{"formula": "La2YZnO", "sg": "P4/mmm", "xc": "r2SCAN meta-GGA", "absorption cross section per particle volume (C_abs/V) for a small sphere immersed in water, 400 to 700 nm [μm²/μm³]": 23, "absorption cross section per particle volume (C_abs/V) for a small sphere immersed in water, 700 to 1350 nm [μm²/μm³]": 5.6}
{"formula": "potassium gallium vanadium oxide (KGa₂VO₆)", "sg": "#15", "xc": "r2SCAN meta-GGA", "principal component of the electric field gradient at the potassium site [×10²¹ V/m²]": 1.88, "K-site field-gradient asymmetry parameter": 0.64, "magnitude of CQ(K) [MHz]": 2.74, "max. NQR freq. (K) [MHz]": 1.46, "principal component of the electric field gradient at the gallium site [×10²¹ V/m²]": -3.30, "Ga-site field-gradient asymmetry parameter": 0.85}